Simulation summary

compound & symmetry & theory & result \\
\hline
CaLa$_{3}$Fe$_{4}$C$_{4}$ & I4mm, tetragonal & GGA-PBEsol & formation energy -0.25 eV/atom \\
TaNb2Au6Pb3 & Cmmm & HSEsol & average DOS within approximately ±0.4 eV of the Fermi level 0.473 states/eV per atom \\